Calculated properties

When orthorhombic TaW in Cmmm is calculated with Eliashberg theory (on r2SCAN's linear response, with PBEsol's spin-orbit correction), the product of λ and the phonons' mean square energy is 136 meV² and the logarithmic mean energy of the phonons that couple in r2SCAN, with any correction for spin-orbit coupling is 15.5 meV.
We ran r²SCAN on monoclinic GeNb₂O₆ in C2/c and found that its volume is 12.7 Å³ per atom.
We ran HSE06 on rhombohedral O₃PtZn in R-3 and found that its theoretical least direct gap is 3.45 eV.
When monoclinic Cu₂Se₃Ti in C2/m is calculated with AMSET without the carriers' screening of phonons (r2SCAN's bands fitted to HSE06's, with spin-orbit coupling), the mobility of electrons at 600 K by AMSET is 21 cm²/(V s), the peak power factor with electrons at 600 K by AMSET is 18.3 μW/(cm K²), the Seebeck coefficient with 10¹⁹ electrons per cm³ at 600 K by AMSET is -441 μV/K, the peak figure of merit with electrons at 600 K for an assumed lattice is 0.80, the mobility of electrons at 600 K by AMSET along the second-best axis is 19 cm²/(V s) and the rate at which polar phonons scatter electrons in the pure crystal at 600 K is 71.4 per ps.